DFT results

Crystal; Space group; Case; Theory; Result
CaCoNi2Ga4 intermetallic; R-3m; -; DFT (PBEsol); "electronic density of states near the Fermi level (within about 0.2 eV) 0.548 states/eV per atom; polycrystalline shear modulus in the Voigt-Reuss-Hill approximation 41.55 GPa; Young's modulus (Voigt–Reuss–Hill average) 108.1 GPa; elastic modulus C11 206.7 GPa; elastic modulus C12 86.61 GPa; elastic modulus C13 43.45 GPa"
potassium hexafluoroiridate(V) (KIrF6); R-3m; (11-20) surface plane, film 11.4 angstroms in thickness; DFT (PBEsol); γ_surf 0.07 J m-2
Hf2VSe3Te3; Cm; two-dimensional crystal, N = 2 layers; rVV10; net magnetic moment μ 0.16 μB per atom
Pt4B; R-3m; (0001) surface, 21.0 Å film; hybrid DFT (HSE06); workfunction 5.59 eV